First-principles data

| crystal | system | theory | remark | transition-state Ru–O bond length for the bond being broken [angstrom] | ν_imag of the transition state (magnitude, slab frozen) [cm-1] | net adsorbate charge at the transition state from Bader analysis [e] | ZPVE correction to the forward barrier height [eV] |
|---|---|---|---|---|---|---|---|
| RuO(CH₂CHCHCH₂)* → Ru(CH₂CHCHCH₂)* + O* on Ru(0001) | - | rev-vdW-DF2 | - | 2.32 | 142 | -0.95 | -0.03 |
| RuO(OH)* → RuO* + OH* on Al-terminated RuAl(100) | - | rev-vdW-DF2 | - | 2.45 | 122 | -3.14 | -0.03 |
| reaction Ru(acac)2* → Ru(acac)* + acac* on Ru/Si-terminated CsCl-type RuSi(110) | acac: acetylacetonate | rev-vdW-DF2 | the surface itself rearranges; DFT didn't follow the whole path | 2.55 | 99 | -1.52 | -0.05 |